Computed values

compound  symmetry  system  functional  result  experimental value
wolframite-type MgWO₄  -  -  r2SCAN+rVV10  E_form -2.71 eV per atom  formation enthalpy = -345.2 kcal/mol (298 K)
Ba24Hf5MoO36  P-3  -  r²SCAN  bulk elastic modulus 84 GPa  -
Zn2TaN3  Pmc21  -  r2SCAN+rVV10  magnetization M 0.00 μ_B/atom  -
NbNiAl  Amm2  (011) surface  r²SCAN  surface energy 2.42 J/m^2  -
orthorhombic V₂O₃ (111) surface  Ibca, orthorhombic  on: cation  r2SCAN+U  adsorption energy for NH₃ bound to a cationic metal or metalloid centre -1.11 eV  -
In32SbP31  P-43m  no spin  r2SCAN+rVV10  cell volume per atom 25.7 Å³/atom  -
cubic Zr₃Cd (111) surface  Pm3̄m, cubic  -  r2SCAN+rVV10  surface energy 1.84 J/m^2  -
orthorhombic Mn₁₁Sb₈  Pmn2₁, orthorhombic  -  r²SCAN  E_form -0.03 eV per atom  -